DFT results

formula, space group, system, functional, remark, result
hexagonal BN, -, "complex formed by a vacant nitrogen site and beryllium replacing boron (Va_N–Be_B), at the measured lattice, charge -2, atom: Be with 2 N at 1.60 Å and 2 B at 2.10 Å, part of the defect", r2SCAN ΔSCF, "such values missed their lab check, which had only other elements", Be 1s core-level binding energy shift relative to substitutional Be on the B site in charge state -1 0.13 eV
zinc blende AlAs, "F-43m, no. 216", "complex formed by oxygen replacing arsenic and beryllium replacing aluminum (O_As–Be_Al), charge 0, atom: Be with 3 As at 2.21 Å, part of the defect", HSE06 ΔSCF on r2SCAN geometries, "such values missed their lab check, which had only other elements; one k-point can split like atoms by about 0.3 eV", Be 1s core-level binding energy shift relative to substitutional Be on the Al site in charge state -1 0.82 eV
wurtzite BeO, -, "boron replacing beryllium (B_Be), charge -3, atom: Be with 3 O at 1.62 to 1.70 Å, 1 B at 1.77 Å and 2 Be at 2.12 to 2.28 Å, 1.8 Å from the defect", r2SCAN ΔSCF, "such values missed their lab check, which had only other elements", change in beryllium 1s binding energy from its perfect-crystal value -3.12 eV
wurtzite GaN, P63mc, "Be on Ga's site next to P on N's site, charge +1, atom: Be with 3 N at 1.68 to 1.73 Å and 1 P at 2.14 Å, part of the defect", r2SCAN ΔSCF, "such values missed their lab check, which had only other elements", Be 1s core-level binding energy shift relative to substitutional Be on the Ga site in charge state -1 0.68 eV